mBEEF gives a neutral Pt-on-Ag antisite in Pt2AgGa2 (P4/mbm) (30-atom cell, from the pure elements) (remark: doubtful: it includes the strain energy of another functional's geometry) a defect formation energy of 0.16 eV.